Simulation summary

Compound; Space group; Case; Method; Result; lab value
triclinic Ga8Te4Se3S; P1, triclinic; -; HSE06+D3(BJ); "computed widest gap near the Fermi level 0.800 eV; computed gap between filled and empty levels 0.800 eV"; -
monoclinic Al3N2P; Cm, monoclinic; neutral N vacancy defect (Vac_N) (site 4 of 4), supercell of 36 atoms; HSE06; "computed widest gap near the Fermi level 0.361 eV; computed gap between filled and empty levels 0.305 eV; net spin moment of the cell 1 μB; largest spin moment on one atom 0.062 μB"; -
ZrGeO4; C2/c; Si substituting for Ge, 1 in 4; DD-r2SCANH; "computed widest gap near the Fermi level 6.504 eV; computed gap between filled and empty levels 6.504 eV"; -
Ge4SSe2Te; -; substitutional Sb impurity at the Se site (Sb_Se) (site 1 of 2) in a sheet, substituted fraction x = 1/8; HSE06; "computed widest gap near the Fermi level 0.816 eV; computed gap between filled and empty levels 0.000 eV"; -
monoclinic InWO4F; C2/m, monoclinic; substitutional S impurity at the O site (S_O) (site 1 of 3), substituted fraction x = 1/16; PBEsol; "computed widest gap near the Fermi level 3.037 eV; computed gap between filled and empty levels 3.037 eV"; -
GeSi4; I-4m2; -; HSE06; "computed widest gap near the Fermi level 1.081 eV; computed gap between filled and empty levels 1.081 eV"; Si0.8Ge0.2 (alloy, amorphous): optical gap = 1.62 eV (film, hydrogenated (a-Si1-xGex:H), glow discharge)
anorpiment (As2S3); -; -; r2SCAN+D3(BJ); "computed widest gap near the Fermi level 2.047 eV; computed gap between filled and empty levels 2.047 eV"; As2S3 (amorphous): optical gap = 2.3 eV (absorption edge, glass)
rhombohedral MgSc2HfO6; R3, rhombohedral; -; HSE06; "computed widest gap near the Fermi level 6.380 eV; computed gap between filled and empty levels 6.380 eV"; -